Computed values

Crystal & Space group & Functional & Remark & Result \\
\hline
rhombohedral BaNi₃(CO₃)₄ & R32 & r2SCAN+U & Some of its fitted couplings may be false, so none of these values can be relied on & Néel point 6.3 K; magnetic ordering temperature in the mean-field approximation 9.2 K; paramagnetic Curie–Weiss temperature -2.9 K; magnon bandwidth W 2.8 meV; max. magnon speed 0.73 km s⁻¹ \\
Zr4C2Sb & Cmcm & r2SCAN & - & Im ε_inter at ħω = 3 eV 15; Im ε_inter at ħω = 5 eV 8.6 \\
monoclinic Bi₂IrO₆ & Pc & r2SCAN & - & mass density 10 g/cc \\
tetragonal LaTaS₄ & I4₁/amd & r2SCAN+rVV10 & - & mh (∥ ab) 1.7 m₀; c-axis hole effective mass 1.4 m₀ \\
orthorhombic GaO & Immm & HSE06 & - & calculated Eg 3.11 eV \\
monoclinic CsLiBaP₂O₇ & P2₁/c & r2SCAN & - & elastic tensor component C11 74.8 GPa; elastic tensor component C12 17.3 GPa; elastic tensor component C13 19.9 GPa; elastic tensor component C22 58.3 GPa; elastic tensor component C23 29.3 GPa; elastic tensor component C33 67.6 GPa \\
orthorhombic La₃Co₃Cu & Cmcm & r2SCAN & - & occupation n_5d per La atom 2.4; occupied La 5d band center relative to the Fermi level -1.96 eV; occupation n_4f per La atom 0.2; occupied La 4f band center relative to the Fermi level -1.50 eV; occupation n_3d per Co atom 7.8; occupied Co 3d band center relative to the Fermi level -2.05 eV \\
Zn-kapellasite (Cu₃Zn(OH)₆Cl₂) & - & r2SCAN+rVV10 & - & Cu atomic magnetic moment μ(Cu) 0.70 Bohr magnetons; O atomic magnetic moment μ(O) 0.07 Bohr magnetons \\
monoclinic C₅HBrClN₃S & P2₁/c & r2SCAN+rVV10 & - & calculated direct band gap 2.13 eV \\
monoclinic Ba₂SrWO₆ & C2/m & r2SCAN & - & electron effective mass along b 0.66 m₀; electron effective mass at 11° from the c axis 0.76 m₀; electron effective mass at 11° from the normal to the bc plane 1.9 m₀ \\
orthorhombic La₂Ag₄Al₅ & Immm & r2SCAN & - & intensity reflection coefficient at 450 nm 58 %; intensity reflection coefficient at 550 nm 57 %; intensity reflection coefficient at 633 nm 56 %; intensity reflection coefficient at 650 nm 56 % \\
tetragonal Zr₂VAu & P4/mmm & r2SCAN & - & occupation n_4d per Zr atom 3.2; occupied Zr 4d band center relative to the Fermi level -1.93 eV; occupation n_3d per V atom 3.8; occupied V 3d band center relative to the Fermi level -1.57 eV; occupation n_5d per Au atom 9.5; occupied Au 5d band center relative to the Fermi level -5.41 eV \\